DFT results

HSE06 gives Ir3Si5 (space group #14) a magnetic moment of 0.00 μB/atom.
r2SCAN+rVV10 predicts that Rb3GeSe3 (space group #15) has a magnetic moment of 0.00 μB/atom.
r2SCAN gives SrEu4O5 (space group #87) a magnetic moment of 2.80 μB/atom.
r2SCAN+rVV10 gives Ba4Cu (space group Cmce) a magnetic moment of 0.11 μB/atom.
HSE06 gives TaVO5 (space group #62) a magnetic moment of 0.00 μB/atom.
LDA predicts that TiNb5C6 (space group #12) has a magnetic moment of 0.00 μB/atom.
HSE06 predicts that InAlO2 (space group #166) has a magnetic moment of 0.00 μB/atom.
r2SCAN predicts that TiTaAl6 (space group P4/mmm) has a magnetic moment of 0.00 μB/atom.
r2SCAN predicts that AlTiN2 (space group #123) has a magnetic moment of 0.00 μB/atom.
HSE06 gives BeCdGe2P4 (space group #121) a magnetic moment of 0.00 μB/atom.
vdW-DF-cx gives Ca17MgGa18Se18S27 (space group #156) a magnetic moment of 0.00 μB/atom.
r2SCAN+rVV10 predicts that CsLaZnTe3 (space group #63) has a magnetic moment of 0.00 μB/atom.
HSE06 gives CaCu2O4 (space group #88) a magnetic moment of 0.00 μB/atom.
r2SCAN gives BaMg2F6 (space group P4/mmm) a magnetic moment of 0.00 μB/atom.
r2SCAN predicts that Lu2ScNiC4 (space group Immm) has a magnetic moment of 0.00 μB/atom.
HSE06+D3 predicts that r-BS (space group R-3m) has a magnetic moment of 0.00 μB/atom.
HSE06 gives LiSn2P3O10 (space group #14) a magnetic moment of 0.00 μB/atom.
r2SCAN predicts that Sr9Ca17PbO27 (space group #160) has a magnetic moment of 0.00 μB/atom.
r2SCAN predicts that Ba7CaBi16O48 (space group #162) has a magnetic moment of 0.00 μB/atom.
r2SCAN predicts that Tb2Ta2C3 (space group #12) (remark: 4f moments left out) has a magnetic moment of 0.00 μB/atom.
r2SCAN+rVV10 gives Ti5Bi (space group #11) (remark: the magnetic order is undecided) a magnetic moment of 0.27 μB/atom.
LDA gives TaMoN (space group #129) a magnetic moment of 0.00 μB/atom.
r2SCAN gives ScHf6N8 (space group #225) a magnetic moment of 0.00 μB/atom.
r2SCAN+U+rVV10 gives Ni2GeO4 (space group #227) a magnetic moment of 0.00 μB/atom.